Task: estimate the B3LYP-D4/C-PCM result for the first transition state in the aqueous cleavage of the Si-N bond of SiF3-NH2 (a cluster model of silicon nitride) by acid hydrolysis with H3O⁺ (3 further explicit waters, etchant at 1 mol/L, associative path; at this point: Si-O forms and H transfer).
Answer: interatomic distance r(Si-N) for the bond to the departing group 1.673 Å, imaginary frequency (absolute value) 124 cm⁻¹, d(Si–O) of the forming bond 2.201 Å and angle θ between the incipient bond and the bond to the leaving group (LG) 83 deg

Task: estimate the transition-state theory on r2SCAN+rVV10 result for a single Ir adatom on one layer of pseudomorphic Pt on Ir(111) (remark: not checked against measurements; functionals disagree on its spin; the added element's arrangement is assumed).
Answer: per-path rate constant for hopping in the lowest-barrier direction at 25 °C 1.2e+09 s⁻¹, per-path rate constant for hopping in the lowest-barrier direction at 100 °C 5.3e+09 s⁻¹, per-path rate constant for hopping in the lowest-barrier direction at 250 °C 2.8e+10 s⁻¹ and per-path rate constant for hopping in the lowest-barrier direction at 400 °C 7.1e+10 s⁻¹

Q: What does binary-encounter-Bethe (BEB) theory on Hartree-Fock orbitals with an ωB97M-V threshold give for gaseous TaOBr (name: bromooxotantalum) (remark: not checked against measurements; Hartree-Fock's electronic state may differ from DFT's; a ground state's spin is unsure)?
A: The Maxwellian-averaged ionization rate coefficient at an electron temperature of 2 eV is 4.4e-16 m³/s, the Maxwellian-averaged ionization rate coefficient at an electron temperature of 3 eV is 3e-15 m³/s, the Maxwellian-averaged ionization rate coefficient at an electron temperature of 5 eV is 1.7e-14 m³/s and the Maxwellian-averaged ionization rate coefficient at an electron temperature of 10 eV is 7.8e-14 m³/s.

Task: estimate the ωB97M-V//ωB97X-D3(BJ) result for the gas-phase dissociative ionization e⁻ + NEtMe → MeN=CH2⁺ + CH3 + 2 e⁻ (parent molecule: ethylmethylaminyl radical) (remark: not checked against measurements).
Answer: thermochemical threshold at 0 K 10.02 eV

Task: estimate the r2SCAN result for AlN (P6₃mc) (hexagonal wurtzite, stretched by the same strain along both axes in (101̄0), thickness unconstrained) (remark: not checked against measurements).
Answer: first-peak true stress of the perfect crystal in biaxial tension 40.6 GPa, biaxial engineering strain at peak stress 16 % and ratio of theoretical strength to biaxial modulus (σ_th/M) 0.094

Q: What does transition-state theory on ωB97M-V//r2SCAN+rVV10 give for the reaction [C6H5S]* + HfCp(NMe2)3 → NMe2* + [C6H5S]Hf(C5H5)(NMe2)2 (HfCp(NMe2)3 = (cyclopentadienyl)tris(dimethylamido)hafnium) at a full inhibitor layer of benzenethiol (bound by PhSH + OH* → C6H5S* + H2O; 4.2 per nm²) on OH-terminated amorphous HfO₂ (6.7 OH nm⁻²) (at a gas pressure of 10 Pa, in a 1.19 nm² simulation cell) (remark: not checked against measurements; a higher saddle may lie on the way; from a constrained structure, not a true saddle; one patch of a glass that a learned potential made; with estimated vibrations)?
A: The decadic logarithm of the rate coefficient in s⁻¹ for reaction out of the adsorbed state at 250 °C is -21.2.

Q: What does r2SCAN give for an O atom (bonded to 3 In; 2.37 Å from the defect) at interstitial H (charge +1; as a hydroxyl; nearest metals In at 2.6 Å, In at 2.7 Å, Zn at 2.9 Å, In at 3.2 Å and In at 3.3 Å) in amorphous In-Ga-Zn oxide (In:Ga:Zn = 4:2:3) (remark: not checked against measurements; a learned potential made the glass; without the cell's charged background, about 0.2 eV higher per unit of positive charge; with the core hole its sign may differ)?
A: The initial-state ΔBE(O 1s) vs. the O mean in the defect-free film is 0.28 eV and the initial-state oxygen 1s core-electron binding energy minus that of the same atom without the defect is 0.12 eV.

Q: What does LDA give for wurtzite GaN with Sc on 33.3% of the cation sites ((0001) film at -3% biaxial strain, one quasi-random Ga32Sc16N48 cell, lowest unconstrained path found for polarization reversal in 48 formula units) (remark: not checked against measurements)?
A: The activation barrier for ferroelectric switching is 95.2 meV per formula unit.

Q: What does r2SCAN give for an O atom (bonded to 1 In, 1 Ga and 1 Zn; 2.85 Å from the defect) at an O vacancy holding one H (charge -1; as H on metal; the missing O was bonded to 2 In and 2 Zn; nearest metals Zn at 2.1 Å, In at 2.2 Å, In at 2.3 Å, Zn at 2.3 Å and Ga at 3.4 Å) in reduced-density amorphous InGaZnO₄ (ρ = 5.24 g cm⁻³) (remark: not checked against measurements; a learned potential made the glass; it may ionize in a larger cell; metals trap two of the electrons, and in HSE06 such forms are almost never as stable as charge +1; without the cell's charged background, about 0.2 eV higher per unit of positive charge; with the core hole its sign may differ)?
A: The initial-state ΔBE(O 1s) vs. the O mean in the defect-free film is 0.05 eV and the initial-state oxygen 1s core-electron binding energy minus that of the same atom without the defect is -0.04 eV.

Q: What does PBEsol give for wurtzite Al₀.₆₇Sc₀.₃₃N doped with 16.7% B on the cation sites (film orientation (0001), biaxial strain +2%, one Al₂₄Sc₁₆B₈N₄₈ SQS, switching path: uniform, via layered hexagonal) (remark: not checked against measurements)?
A: The activation barrier for ferroelectric switching is 187.2 meV per formula unit and the energy offset of the reversed-polarization state from the starting state, without dopant migration is 42.7 meV per formula unit.

Q: What does rev-vdW-DF2 give for the reaction Mo((CH3)3CN)2(N(CH3)2)2(g) + 5 chd(g) → Mo(s) + 5 cyclo[CH2CH2CH2CH2CHCH](g) + 2 CH3C(CH2)CH3(g) + 4 HCN(g) (chd: 1,3-cyclohexadiene) (remark: this method missed its lab check, putting depositions too far uphill)?
A: The electronic energy of reaction is 2.30 eV, the reaction free energy ΔG(T = 200 °C, p_i = 1 bar for each gas) is -1.54 eV, the reaction free energy ΔG(T = 300 °C, p_i = 1 bar for each gas) is -2.27 eV and the reaction free energy ΔG(T = 400 °C, p_i = 1 bar for each gas) is -3.00 eV.

Q: What does r2SCAN+rVV10 give for wurtzite Al₀.₈₃Sc₀.₁₇N doped with 12.5% In on the cation sites (stress-free, single Al₃₄Sc₈In₆N₄₈ special quasirandom structure, lowest-barrier path found without constraints for polarization reversal in 48 formula units) (remark: not checked against measurements)?
A: The activation barrier for ferroelectric switching is 76.0 meV per formula unit.

Task: estimate the r2SCAN+rVV10 result for the reaction Si3H8(g) → Si2H5* + SiH3* (dissociative adsorption; the two halves go to facing atoms of two dimer rows) at whichever two nearby dimer atoms give the lowest path (bare Si and bare Si) on clean Si(001)-(2×1) (periodic surface cell, 2.36 nm²) (remark: its electronic state is in doubt).
Answer: Si-Si distance at the transition state (a bond that the reaction forms, shorter of two) 2.63 Å, Si-Si distance at the transition state (a bond that the reaction forms, longer of two) 2.70 Å, TS bond length of the Si–Si bond that is cleaved 2.59 Å and lower bound on the imaginary frequency of the transition state 391 cm⁻¹

Q: What does r2SCAN-D4//rev-vdW-DF2 give for solid B3N3H3Br3 (SMILES BrB1NB(Br)NB(Br)N1) (molecular solid crystallizing in Pnma with 4 formula units in the primitive cell) (remark: the same calculation in rev-vdW-DF2 missed its lab check on differences between like compounds)?
A: The electronic sublimation energy (no vibrational corrections) is 84.2 kJ mol⁻¹, the molar enthalpy of sublimation at T = 298 K is 80.5 kJ mol⁻¹ and the dispersion component (D4) of the static energy of sublimation is 45.0 kJ mol⁻¹.

Task: estimate the r2SCAN result for a (310)-oriented surface of AlRu (Pm3̄m) (optimized 1×1 slab, 16.0 Å thick, cut between layers with spacing d = 0.94 Å, Ru + Al termination at both top and bottom) (remark: r2SCAN probably overstates the clean faces' magnetism).
Answer: work function 4.14 eV

Q: What does DD-PBE0 give for N-doped amorphous Ga-Zn-O (one N_O, Ga:Zn = 2:1) (at the oxygen site bound to gallium at 1.83 and 1.94 Å and to zinc at 2.09 Å before defect formation) (remark: a learned potential made the glass; not checked against measurements, and a related check on crystals missed; a single hole may be bound too weakly; one site in one model)?
A: The transition level ε(0/−) measured down from the CBM is 1.95 eV and the transition level ε(0/−) measured from the VBM is 2.70 eV.